Computed values

## MgO (space group Fm-3m), phosphorus incorporated on the oxygen sublattice, net spin 0 μB at charge +3 and 1 μB at charge +2
DD-r²SCAN results
remark: it has rearranged away from the named sites; a lower electronic state was found; one charge is never the lowest (negative U); the carrier changes its orbital on the way; one vibration describes it poorly; from an extrapolated curve; such barriers missed their lab check, and real ones can be far lower
ΔE_b for electron capture, q = +3 (classical, from potential energy curves along the configuration coordinate): 0.83 eV